Calculated properties

Calculations on Hf4SnC3 (No. 194) with TPSS yield a density of states within about 0.4 eV of the Fermi energy of 0.240 states/eV per atom.